crystal, space group, system, functional, electron band mass [m₀]
BiOF, "R3̄m, No. 166", +3% [11̄00]/[0001] shear strain, r2SCAN+D3(BJ), 0.53